Simulation summary

Compound, Symmetry, System, Method, Remark, Surface energy per unit area [J m⁻²]
(30-32)-oriented hexagonal KXe34Cl surface, P-6m2, -, r2SCAN+rVV10, perhaps lowered by a distortion, 0.08
HfZn, R-3m, (10-17) surface, r2SCAN, -, 1.92
NiIr, Pnma, (114) surface, r2SCAN, -, 2.42
(21-30)-oriented hexagonal MoO3 surface, P-62m, -, r2SCAN, may be polar, 0.48
(112)-oriented scheelite WSrO4 surface, I4_1/a, -, r2SCAN, -, 0.63
(211)-oriented pyrochlore Hf2Nd2O7 surface, -, -, r2SCAN, -, 1.98
La3O4, R-3m, (01-12) surface, r2SCAN, -, 0.72
(031)-oriented orthorhombic AlPt5Sc2 surface, Pbam, -, r2SCAN, -, 1.55
(20-23)-oriented hexagonal InRuLaH2 surface, P6_3/mmc, -, r2SCAN, perhaps lowered by a distortion, 1.04
(010)-oriented triclinic Ta4Ru4La3Sr5O24 surface, P1, -, r2SCAN, -, 1.39
(001)-oriented tetragonal BiSr2BaI2Br surface, P4/mmm, -, r2SCAN, -, 0.22
(010)-oriented monoclinic Si12O23 surface, P2, -, r2SCAN, may be polar, 1.49